GaIn4As4N (Imm2); r²SCAN (remark: doubtful: the cell and its end members may not have kept one structure); excess enthalpy over a mechanical mixture of Imm2 GaIn4N5 and Imm2 GaIn4As5: 148.1 meV atom⁻¹